First-principles data

* [Ru(C6H8N3O2)(H2O)3]2+ in water, octahedral, doublet, ligand bound by 1 amine N, 1 carboxyl O and 1 ring N, protonated at ring N; ligand, in any protonation state: L-histidinate: ωB97M-V/SMD//B3LYP-D4 with no outer waters Wiberg bond index between Ru and the carboxyl O of the ligand 0.53, Ru–N(ring) Wiberg bond index 0.53, WBI(Ru–N_amine) 0.48, lowest Ru–O(H2O) WBI 0.26, max Wiberg BO for Ru–aqua bonds 0.32
* aqueous [Ru(C8H5O4)(OH)(H2O)4]⁺, octahedral, doublet, ligand bound by 1 carboxyl O, protonated at carboxyl O; ligand, in any protonation state: phthalate: ωB97M-V/SMD//B3LYP-D4 with no outer waters Wiberg bond index between Ru and the carboxyl O of the ligand 0.44, Wiberg bond order of the Ru–hydroxide bond 0.76, lowest Ru–O(H2O) WBI 0.27, max Wiberg BO for Ru–aqua bonds 0.35